Calculated properties

At the SevenNet-l3i5 (machine-learned potential) level, Ba3CdFe2O6 [C2/m] shows a volume of 17 Å³/atom.